Simulation summary

When B in place of one Al atom 4.7 Å below the Al(111) surface (B relaxes off the site) is calculated with BEEF-vdW on rescaled rev-vdW-DF2 geometries (remark: the same calculation in rev-vdW-DF2 missed its lab check on pure metals), the substitution energy (B taken from gaseous BH3 minus 3/2 H2, Al returned to solid Al) is 1.04 eV.

We ran scalar-relativistic LDA on an isolated system of one neutral sodium atom and one neutral chromium atom (lowest-energy spin-unrestricted solution found) (remark: unlike r2SCAN's) and found that its net number of unpaired spins (0.5 Å apart) is 1, its net number of unpaired spins (0.6 Å apart) is 1 and its net number of unpaired spins (0.7 Å apart) is 1.

We ran HSE06 on N on O's site next to Ti on Hf's site in HfO2 [Pca21] (in its lowest form at each charge) (remark: not checked against measurements) and found that its relaxation volume (charge -1, Fermi level at the valence band top) is -1.2 Å³, its relaxation volume (charge -1, Fermi level at the conduction band bottom) is -2.6 Å³, its slope of the formation energy with tensile biaxial strain in the (001) plane (charge -1, Fermi level at the valence band top) is 35 meV/% and its slope of the formation energy with tensile strain under uniaxial stress along [100] (charge -1, Fermi level at the valence band top) is 15 meV/%.

When a surface Ru atom (bonded to 6 Al and 4 Ru, and to O of the adsorbate; 0.1 Å above the adsorbate-free surface's top heavy atom) beside intact adsorbed MoOCl4 on bare RuAl(110) surface (adsorbed at an areal density of 1.00/nm²) is calculated with r2SCAN+rVV10 (remark: at best metastable, as a reacted form is lower), the shortest bond length Ru-Al is 2.61 Å, the longest bond length Ru-Al is 2.67 Å, the shortest bond length Ru-Ru is 2.91 Å, the longest bond length Ru-Ru is 3.02 Å and the bond length Ru-O (to the adsorbate) is 2.06 Å.

We ran r2SCAN with half a core hole on an O atom (neighbours Ga at 1.91 Å (which has 4 O), Zn at 1.92 Å (4 O), Ga at 1.94 Å (4 O), Zn at 2.43 Å (4 O); 2.71 Å from the defect) at an O vacancy (charge +2; the missing O was bonded to 2 In and 2 Zn; nearest metals In at 2.0 Å, Zn at 2.2 Å, Zn at 2.3 Å, Ga at 3.4 Å and Ga at 3.8 Å) in InGaZnO4 in a low-density amorphous state at 5.24 g/cm³ (1 eV broadening, energies calibrated against the measured ZnO peak) (remark: not checked against measurements; a learned potential made the glass; includes a lasting rearrangement of the glass) and found that its peak cross-section of the O K-edge absorption (1st of 4 peaks) is 1.66 Mb, its peak cross-section of the O K-edge absorption (2nd of 4 peaks) is 0.69 Mb, its peak cross-section of the O K-edge absorption (3rd of 4 peaks) is 0.69 Mb and its peak cross-section of the O K-edge absorption (4th of 4 peaks) is 0.61 Mb.

We ran r2SCAN on slip by 1/2[1-10] on (111) in ZnTe [F-43m] (in the shuffle set, under 3% tensile strain along the plane's normal, counting the work against that constant stress) (remark: not checked against measurements) and found that its unstable stacking fault energy (also relaxed sideways) is 688 mJ/m² and its fraction of the slip at the energy's maximum (also relaxed sideways) is 0.5.

When gas-phase Br–F bond cleavage in BrF⁻ yielding Br⁻ + F is calculated with ωB97M-V//ωB97X-D3(BJ) (remark: not checked against measurements), the dissociation energy at 0 K is 1.60 eV.

When copper [Fm-3m, cubic] is calculated with PBEsol on rescaled r2SCAN geometries (remark: not checked against measurements), the bulk ballistic conductance per area at 300 K (along [10-1]) is 1.18 ×10¹⁵ S/m².

When the reaction Si3H8(g) + H* → Si2H5* + SiH4(g) (exchange with a surface group; the molecule's Si atom gives one of its own H atoms to the leaving group, and takes the surface's) at a surface Si atom that is rebonded to a step on H-terminated Si(001)-(2×1) with rebonded SB steps (periodic surface cell, 4.73 nm²) is calculated with transition-state theory on HSE06-D3(BJ)//r2SCAN+rVV10 (remark: not checked against measurements), the log10 of the rate constant of crossing the barrier in s⁻¹ (from the adsorbed state, 800 °C) is 4.3 and the log10 of the rate constant of crossing the barrier in s⁻¹ (from the adsorbed state, 1000 °C) is 5.6.

We ran ωB97M-V//r2SCAN+rVV10 on the reaction Mo(NtBu)2(NMe2)* + H2 → MoH(NtBu)(NHtBu)(NMe2)* on amorphous Si3N4 with 4.3 NH2 and 4.3 NH per nm², carrying the product of N-H* + Mo(NtBu)2(NMe2)2 → N-Mo(NtBu)2(NMe2)* + HNMe2 (simulation cell cross-section 2.33 nm²) (remark: not checked against measurements; its edge-sharing tetrahedra may be unusually reactive; one patch of a glass that a learned potential made; the slab has a lower form) and found that its activation barrier (from the adsorbed state) is 1.43 eV, its transition-state energy (relative to the separated reactants) is 1.31 eV and its reaction energy (from the separated reactants to the adsorbed products) is 0.19 eV.

When the elementary step MoNBr2* → MoNBr* + Br* on β-Mo2N(001) (Mo/N termination) is calculated with rev-vdW-DF2 (remark: the saddle has no imaginary mode on a rigid slab; an earlier saddle may be higher), the Mo-Br distance in the transition state (breaking bond) is 3.61 Å, the net Bader charge on the adsorbate in the transition state is -1.37 e and the zero-point correction to the forward barrier is -0.02 eV.

We ran HSE06-D3(BJ)//r2SCAN+rVV10 on the reaction O-H* + SiMe3(NMe2) → O-SiMe3* + HNMe2 (first ligand exchange) on hydroxylated ZrO2 (monoclinic) (001), 7.5 bridging OH/nm^2 (periodic surface cell, 1.07 nm²) (remark: r2SCAN+rVV10 missed its lab check on barriers) and found that its activation barrier (from the adsorbed state) is 0.75 eV, its transition-state energy (relative to the separated reactants) is -0.31 eV, its reverse barrier (from the adsorbed products) is 1.33 eV and its overall barrier (largest rise from any state to a later one, desorption included) is 0.75 eV.

We ran scalar-relativistic PBE0 on an isolated system of one neutral silicon atom and one neutral calcium atom (lowest state found, referenced to the free atoms) (remark: not checked against measurements) and found that its interaction energy (0.15 Å apart) is 9935.7 eV, its interaction energy (0.2 Å apart) is 5699.4 eV, its interaction energy (0.25 Å apart) is 3595.9 eV, its interaction energy (0.3 Å apart) is 2461.9 eV, its interaction energy (0.35 Å apart) is 1753.9 eV and its interaction energy (0.4 Å apart) is 1238.5 eV.

When pyridine adsorbed on 4H-SiC(0001), with one H on each top Si atom (coverage 1.02 × 10¹⁴ cm⁻², molecular state) is calculated with r2SCAN+rVV10 (remark: not checked against measurements), the adsorption energy (negative if bound) is -0.35 eV.

When the gas-phase dissociative ionization e⁻ + SiH3(OPh) → SiH2(OPh) + H⁺ + 2 e⁻ is calculated with r2SCAN-D4//ωB97X-D3(BJ) (remark: not checked against measurements), the thermochemical threshold energy at 0 K is 17.34 eV.

We ran r2SCAN + a Boltzmann size-effect model on D022 HfGa3 [I4/mmm] ((100) top surface, current in that plane and perpendicular to [010], single crystal with fully diffuse surfaces) (remark: not checked against measurements; its bulk resistivity comes from a calculation that missed its lab check) and found that its thin-film resistivity at 295 K (5 nm thick) is 25.8 μΩ cm, its thin-film resistivity at 295 K (10 nm thick) is 19.3 μΩ cm and its thin-film resistivity at 295 K (20 nm thick) is 15.8 μΩ cm.

We ran scalar-relativistic MP2 on an isolated system of one neutral iodine atom and one neutral barium atom (lowest electronic state found, classical scattering, repulsive part of the potential, vs. center-of-mass energy) (remark: not checked against measurements) and found that its momentum-transfer cross section (at 100 eV) is 6.84 Å² and its momentum-transfer cross section (at 300 eV) is 4.13 Å².

We ran PBEsol ΔSCF on HSE06 geometries on an N atom (bonded to 3 Si at 1.76 to 1.78 Å; 5.5 Å into the amorphous Si3N4 from the interface) in a stack of Si3N4 film on the GaN(1-100) substrate (remark: atoms' shifts narrowly missed their lab check; one small model of the interface; includes this model's interface dipole) and found that its core-level N 1s binding-energy shift (relative to the mean line inside the GaN) is -0.40 eV, its initial-state part of the N 1s shift (relative to the mean line inside the GaN) is -1.14 eV and its final-state (screening) part of the N 1s shift (relative to the mean line inside the GaN) is 0.74 eV.

We ran ωB97M-V//ωB97X-D3(BJ) on the gas-phase dissociative ionization e⁻ + MoCp(OMe)2 → MoCp(OMe)⁺ + OCH3 + 2 e⁻ (remark: not checked against measurements) and found that its thermochemical threshold energy at 0 K is 9.27 eV.

We ran HSE06-D3//r2SCAN+rVV10 on Hf(OMe)4 adsorbed on amorphous SiO2 with 4.1 F per nm² (coverage 0.69 × 10¹⁴ cm⁻², molecular state) (remark: not checked against measurements; one small patch, and a learned potential made the glass; counts from the monomer, though the vapour can be largely dimers; the surface is metastable, as it has a lower form; at best metastable, as a reacted form is lower in r2SCAN+rVV10) and found that its adsorption energy (negative if bound) is -1.23 eV.

We ran rev-vdW-DF2 on *NbF5 + *SiCl3 → *NbF4 + *SiCl3F on Si-terminated NbSi2(10-12) (remark: this method puts whole depositions too far uphill) and found that its reaction energy (each species adsorbed separately) is -0.17 eV.

When Sc-doped wurtzite GaN with Sc on 33.3% of cation sites (σ = 0, Ga32Sc16N48 SQS (one configuration), homogeneous P reversal, wurtzite → h-BN-like → inverted wurtzite) is calculated with HSE06 on r2SCAN+rVV10 geometries, the computed band gap (at the transition state) is 2.87 eV.

We ran r2SCAN-D4//ωB97X-D3(BJ) on gaseous HNiPr2 (name: diisopropylamine) and found that its adiabatic ionization energy is 7.45 eV.

We ran HSE06 on an O vacancy with 2 N in place of 2 O beside it near the interface of amorphous SiO2 on amorphous InGaZnO4 (0.8 Å into the amorphous InGaZnO4 from interface 1) (remark: one site in one model; a lower structure may be missing; includes a wider rearrangement of the stack; an unsure charge correction; not checked against measurements) and found that its passivation reaction energy (negative if exothermic) exchanging atoms with N2 molecules and O2 molecules (Fermi level at mid-gap of amorphous InGaZnO4) is 7.19 eV.